{"formula": "CH₃CC(ads) → CH₂CC(ads) + H(ads) on NiSi(111) with mixed Ni/Si termination", "xc": "rev-vdW-DF2", "C-H distance in the transition state (breaking bond) [Å]": 1.54, "magnitude of the transition state's imaginary frequency (rigid slab) [cm-1]": 1037, "net Bader charge on the adsorbate in the transition state [e]": -2.20, "zero-point correction to the forward barrier [eV]": -0.18}